Computed values

An O atom (bonded to 3 In; to 4 In without the defect; 3.62 Å from the defect) at an O vacancy (charge 0; the missing O was bonded to 3 In; nearest metals In at 1.8 Å, In at 1.8 Å, In at 2.1 Å, Ga at 3.6 Å and Zn at 3.7 Å) in amorphous In-Ga-Zn-O (In:Ga:Zn = 3:1:2) was studied in DFT-r2SCAN (remark: such values missed their lab check; a learned potential made the glass), where its ¹⁷O quadrupolar coupling constant C_Q equals 3.06 MHz and its electric field gradient asymmetry parameter equals 0.89. Within LAK on r2SCAN geometries, an O atom (bonded to 1 In and 4 Zn; 2.92 Å from the defect) at an O vacancy holding one H (charge +1; as H on metal; the missing O was bonded to 2 In and 2 Zn; nearest metals Zn at 1.8 Å, In at 2.2 Å, In at 2.4 Å, Zn at 2.6 Å and Zn at 3.0 Å) in a-InZnO (In:Zn = 1:3) (remark: such values missed their lab check; a learned potential made the glass) is found to have a ¹⁷O quadrupolar coupling constant C_Q of 2.18 MHz. An O atom (bonded to 4 In; 2.14 Å from the defect) at interstitial H (charge -1; as H on metal; nearest metals Ga at 1.5 Å, In at 2.3 Å, In at 2.5 Å, In at 3.3 Å and Ga at 3.4 Å) in a-InGaO (In:Ga = 3:1) was studied in HSE06 on r2SCAN geometries (remark: such values missed their lab check; a learned potential made the glass; usually not the lowest form at this charge; includes a lasting rearrangement of the glass), where its ¹⁷O quadrupolar coupling constant C_Q equals -2.67 MHz. An O atom (bonded to 1 In and 2 Ga; 2.83 Å from the defect) at an O vacancy holding two H (charge +2; as one H on metal and a hydroxyl; the missing O was bonded to 2 Ga and 1 Zn; nearest metals Ga at 1.8 Å, Ga at 1.9 Å, Zn at 2.5 Å, Zn at 3.9 Å and Ga at 3.9 Å) in amorphous form of InGaZnO4 was studied in LAK on r2SCAN geometries (remark: such values missed their lab check; a learned potential made the glass), where its ¹⁷O quadrupolar coupling constant C_Q equals 6.02 MHz. Within HSE06 on r2SCAN geometries, an O atom (bonded to 2 Ga and 1 Zn at 1.82 to 2.04 Å) (the lower in coupling of 2 such) in amorphous In-Ga-Zn-O (In:Ga:Zn = 1:3:6) (defect-free, quenched sample 1) (remark: such values missed their lab check; a learned potential made the glass) is found to have a ¹⁷O quadrupolar coupling constant C_Q of 5.21 MHz. Within LAK on r2SCAN geometries, an O atom (bonded to 1 In and 3 Zn; 3.42 Å from the defect) at interstitial H (charge -1; as a hydroxyl; nearest metals Zn at 2.4 Å, Zn at 2.4 Å, Zn at 2.5 Å, In at 2.7 Å and In at 3.0 Å) in a-InZnO (In:Zn = 1:1) (remark: such values missed their lab check; a learned potential made the glass; it may ionize in a larger cell; metals trap two of the electrons, and in HSE06 such forms are almost never as stable as charge +1; the sign means little, as η is near 1) is found to have a ¹⁷O quadrupolar coupling constant C_Q of 0.88 MHz. An O atom (bonded to 2 In and 2 Zn at 2.01 to 2.15 Å) in amorphous In-Ga-Zn-O (In:Ga:Zn = 3:1:1) (defect-free, quenched sample 2) was studied in DFT-r2SCAN (remark: such values missed their lab check; a learned potential made the glass), where its ¹⁷O quadrupolar coupling constant C_Q equals 2.43 MHz and its electric field gradient asymmetry parameter equals 0.80. An O atom (bonded to 2 Ga and 2 Zn at 1.95 to 2.02 Å) in amorphous In-Ga-Zn-O (In:Ga:Zn = 1:4:1) (defect-free, quenched sample 2) was studied in r2SCAN with semicore states (remark: such values missed their lab check; a learned potential made the glass), where its ¹⁷O quadrupolar coupling constant C_Q equals 3.10 MHz. An O atom (bonded to 1 In, 1 Ga and 1 Zn; 2.96 Å from the defect) at an O vacancy (charge +2; the missing O was bonded to 1 In and 2 Ga; nearest metals In at 2.2 Å, Ga at 3.0 Å, Ga at 3.0 Å, Zn at 3.1 Å and Ga at 3.4 Å) in amorphous In-Ga-Zn-O (In:Ga:Zn = 1:1:2) was studied in DFT-r2SCAN (remark: such values missed their lab check; a learned potential made the glass), where its ¹⁷O quadrupolar coupling constant C_Q equals 4.87 MHz and its electric field gradient asymmetry parameter equals 0.68. An O atom (bonded to 3 In; to 2 In and 1 Zn without the defect; 2.00 Å from the defect) at an O vacancy (charge +2; the missing O was bonded to 2 In and 2 Zn; nearest metals In at 2.0 Å, In at 2.2 Å, Zn at 2.7 Å, Zn at 3.2 Å and Zn at 3.7 Å) in amorphous In-Ga-Zn oxide (In:Ga:Zn = 1:3:2) was studied in HSE06 on r2SCAN geometries (remark: such values missed their lab check; a learned potential made the glass), where its ¹⁷O quadrupolar coupling constant C_Q equals 7.50 MHz. Within LAK on r2SCAN geometries, an O atom (bonded to 1 In and 3 Ga; 2.95 Å from the defect) at an O vacancy (charge 0; the missing O was bonded to 1 In, 1 Ga and 1 Zn; nearest metals Ga at 1.6 Å, Zn at 1.6 Å, In at 2.0 Å, In at 3.5 Å and Ga at 3.6 Å) in amorphous In-Ga-Zn-O (In:Ga:Zn = 2:1:2) (remark: such values missed their lab check; a learned potential made the glass) is found to have a ¹⁷O quadrupolar coupling constant C_Q of -2.25 MHz. An O atom (bonded to 2 In and 1 Ga; 3.90 Å from the defect) at interstitial H (charge -1; as a hydroxyl; nearest metals Ga at 2.3 Å, Zn at 2.3 Å, In at 2.6 Å, Ga at 2.8 Å and Ga at 3.0 Å) in amorphous In-Ga-Zn-O (In:Ga:Zn = 1:2:1) was studied in HSE06 on r2SCAN geometries (remark: such values missed their lab check; a learned potential made the glass; it may ionize in a larger cell; metals trap two of the electrons, and in HSE06 such forms are almost never as stable as charge +1), where its ¹⁷O quadrupolar coupling constant C_Q equals 5.35 MHz.